compound, space group, method, energy of mixing from Zr5TiSn2 and Hf5TiSn2 in the I4/mmm structure [meV/atom]
Hf4ZrTiSn2, I4/mmm, RPA@r2SCAN, 2.681